DFT results

- Zr4GeSi7 (space group C2): DFT-PBEsol N(E) within ~0.4 eV of E_F 0.334 states/eV per atom
- CuPt-type Ga2AsSb: revPBE+D3(BJ) N(E) within ~0.4 eV of E_F 0.049 states/eV per atom
- As1 O4 W1 (space group I41/a, tetragonal): DFT-PBE N(E) within ~0.4 eV of E_F 0.413 states/eV per atom
- lacunar spinel V4GeS8: DFT (r2SCAN) N(E) within ~0.4 eV of E_F 0.317 states/eV per atom, spin polarization near the Fermi level -61.19 %, maximum local spin moment 1.068 Bohr magnetons; vs experiment: ordered moment = 0.5 μB (for V, neutron diffraction)
- C1 N1 Nb1 Ta1 (space group P-6, hexagonal), (11-20) plane strained biaxially by -0.75%: DFT-PBE N(E) within ~0.4 eV of E_F 0.368 states/eV per atom, strain energy per atom 2.409 meV per atom, direction-averaged in-plane stress σ_ip (positive for tension) -4.005 GPa
- L10 FePd (space group P4/mmm), spins alternating (110) planes: r2SCAN+rVV10 (remark: doubtful) N(E) within ~0.4 eV of E_F 1.216 states/eV per atom
- Al1 B5 Sb6 (space group P-62m, hexagonal): PBE+D3(BJ) N(E) within ~0.4 eV of E_F 0.135 states/eV per atom
- Zr4S5SeTe2 (space group P3m1), at 2 GPa: DFT (r2SCAN) N(E) within ~0.4 eV of E_F 0.387 states/eV per atom